DFT results

With GAM, we obtain for a neutral Ga vacancy (10-fold site) in Ga5Mg6N (R-3c, No. 167) (24-atom cell) a DOS within ~0.4 eV of EF of 0.267 states/eV per atom.
Calculations on a Fe atom occupying a Ni lattice site in Al3CoCuNi (P4mm, No. 99) (1 in 4) with r2SCAN+rVV10 yield a DOS within ~0.4 eV of EF of 0.312 states/eV per atom, a spin polarisation in the vicinity of the Fermi level of 8.63 %, a total magnetization of the cell of 3.439 μ_B and a highest spin magnetic moment among all atomic sites of 1.408 μ_B.
With DFT (PBEsol), we obtain for CaGa2Ni2 (P4/nmm, No. 129) a DOS within ~0.2 eV of EF of 0.612 states/eV per atom, a Hill-averaged shear modulus GH of 23.24 GPa, a VRH Young's modulus of 64.62 GPa, a C11 of 141.2 GPa, a C12 of 54.36 GPa and a C13 of 93.84 GPa.
Calculations on Mg substituting for Al (site 2 of 4) in kyanite (Al2SiO5) (P-1) (1 in 8) with r2SCAN meta-GGA yield a total magnetization of the cell of 1 μ_B and a highest spin magnetic moment among all atomic sites of 0.120 μ_B.